Q: What does HSE give for Cs<sub>2</sub>IBr<sub>3</sub> (Cm, monoclinic)?
A: The bulk modulus is 7 GPa.

Q: What does r2SCAN+SOC give for the (11-20) surface of Hf3TiP4 (P3m1) (3.6 Å film)?
A: The WF is 4.7 eV.

Q: What does HSE give for La<sub>3</sub>Rh<sub>2</sub>AgIn<sub>3</sub>(10-10) surface (P-62m, hexagonal) (13.1 Å thick)?
A: The D(E) averaged from about 0.2 eV below to about 0.2 eV above E<sub>F</sub> is 0.478 states/eV per atom.

Task: estimate the GGA-PBEsol result for a slab cut parallel to the (110) plane of Ta<sub>2</sub>W (t<sub>film</sub> ≈ 9 Å, surface ∥ parent {611}_cubic, outermost W → Mn).
Answer: average distance from each atom to its closest neighbor 2.634 Å, geometric thickness (center to center of the outermost atoms) 8.306 Å and nearest-neighbor distance between a substituted site and the rest of the film 2.526 Å